formula & space group & theory & enthalpy of formation [eV/atom] \\
\hline
CaMg$_3$O$_4$ & Pm$\bar{3}$m & r²SCAN & -2.88 \\
Mo$_3$Al$_2$Si$_4$ & C222 & r²SCAN & -0.43 \\
TiO(SeO3) & Pc & r²SCAN+rVV10 & -2.03 \\
RaAu$_2$SnS$_4$ & I222 & r²SCAN & -0.87 \\
InAlSb$_2$ & P$\bar{4}$m2 & r²SCAN+rVV10 & -0.21 \\
Hf$_3$Ta$_7$C$_6$ & R$\bar{3}$m & r²SCAN & -0.79 \\
V$_6$CoGa & P$\bar{4}$m2 & r²SCAN & -0.20 \\
Ag2CuCo3O6 & P-3m1 & r²SCAN+U & -0.98 \\
ZnGeN$_2$ (zinc germanium dinitride) & I$\bar{4}$2d & r²SCAN & -0.33 \\
In$_5$GaO$_8$ & F$\bar{4}$3m & r²SCAN+rVV10 & -1.69 \\
Mg4NiPt & I422 & r²SCAN & -0.44 \\
SrCaCoN$_2$ & C2/m & r²SCAN & -0.71 \\